Simulation summary

Formula, Space group, Theory, Remark, Result
SrCuGe3, I4mm, r2SCAN, "metallic, and in good metals electrons carry most of the heat", electronic thermal conductivity by Wiedemann Franz at 300 K 45 W/(m K); bulk over shear modulus 1.99; longitudinal sound speed 4.41 km/s; transverse sound speed 2.42 km/s; mean sound speed 2.70 km/s; Debye temperature 296 K; minimum lattice thermal conductivity 0.70 W/(m K)
LaNiGa, C2/m, r2SCAN, -, states at the Fermi level 0.50 per eV per atom
KTlBr4, Pnna, r2SCAN+rVV10, -, electron mass (along b) 0.46 m_e; electron mass (along c) 0.47 m_e; electron mass (along a) 0.47 m_e
AgGa(SeO4)2, C2/m, r2SCAN, -, elastic constant (C44) 27.6 GPa; elastic constant (C55) 18.3 GPa; elastic constant (C66) 37.4 GPa; elastic constant (C15) 17.0 GPa; elastic constant (C25) 13.7 GPa; elastic constant (C35) 16.8 GPa
TlMgInBr6, P312, HSE06, -, computed least direct gap 3.28 eV; computed band gap with spin-orbit coupling 3.09 eV; computed least direct gap with spin-orbit coupling 3.15 eV
Fr2KYbCl6, Fm-3m, r2SCAN+rVV10, -, computed least direct gap 0.86 eV; computed band gap with spin-orbit coupling 0.64 eV
BaSrMnS3, Pnma, r2SCAN+rVV10, -, quadrupole coupling size (Sr) 22.2 MHz; highest NQR line (Sr) 3.48 MHz; field gradient Vzz (Mn) 1.54 ×10²¹ V/m²; field gradient's asymmetry (Mn) 0.67; quadrupole coupling size (Mn) 12.3 MHz; highest NQR line (Mn) 3.43 MHz
Ti2AgAu, P4mm, r2SCAN, -, reflectance (450 nm) 46 %; reflectance (550 nm) 61 %; reflectance (633 nm) 62 %; reflectance (650 nm) 63 %
Fr2LiMnH6, P-3m1, r2SCAN, -, energy above hull 0.0 meV/atom; density 4.98 g/cm³; formation energy with spin-orbit coupling -0.269 eV/atom
Tl5AuCl8, I-4, r2SCAN+rVV10, -, energy of formation -1.0 eV per atom
TiPdAs, P-62m, r2SCAN, -, largest spin moment within a sphere 0.79 μB
La10Sn3Sb3, P-62m, r2SCAN, -, energy of formation -1.0 eV per atom
Mg14AlBi, Amm2, r2SCAN, -, mean Bader basin volume (Mg) 16.4 Å³; mean Bader basin volume (Al) 47.8 Å³; mean Bader basin volume (Bi) 47.6 Å³
CuCo2Fe3(PO4)6, R3, r2SCAN+U, -, effective density of valence states at 300 K 3.6e+20 per cm³; distance to the next valence band of its spin 0.01 eV; distance to the valence top of the other spin 0.02 eV
Cs2MnSiO4, Cmc21, r2SCAN+U, -, largest spin moment within a sphere 3.98 μB; mean spin splitting in the top 1 eV of filled states 0.002 eV; mean spin splitting in the bottom 1 eV of empty states 0.015 eV; best other order less best altermagnet 0.3 meV per magnetic atom
CaNp(PO4)2, C2, r2SCAN+U, -, "electrons per atom (filled shells, Np 6d) 1.3; band centre from the valence band top (filled shells, Np 6d) -4.36 eV; electrons per atom (filled shells, Np 5f) 3.6; band centre from the valence band top (filled shells, Np 5f) -0.82 eV; electrons per atom (filled shells, P 3p) 1.0; band centre from the valence band top (filled shells, P 3p) -5.27 eV"